DFT results

[r2SCAN] Ba2V0.5As1.5O7 [P-1], random alloy: volume = 17 Å³/atom
[r²SCAN with HSE06 band edges] Bi2Te2O5(TeO3)2 [P21/c], N on O's site, site 4e at 0.37 0.52 0.04, in the growth that favours it most: formation energy with Fermi level at valence band top (charge +3) = 0.01 eV, formation energy with Fermi level at valence band top (charge +2) = 0.96 eV, formation energy with Fermi level at valence band top (charge 0) = 3.84 eV, formation energy with Fermi level at valence band top (charge -1) = 4.92 eV
[r2SCAN] SrCu9Sn4 [#140], (101)-oriented surface, terminated by Cu over Cu and Sn: work function = 4.6 eV
[HSE06] SrCa2Se3 [#164], vacancy on the selenium sublattice, site 1b, x/a = 0, y/b = 0, z/c = 0.5 (remark: further charges may be stable): transition level above valence band (+2/+1) = 1.51 eV, transition level below conduction band (+2/+1) = 1.46 eV, transition level above valence band (+1/0) = 2.43 eV, transition level below conduction band (+1/0) = 0.54 eV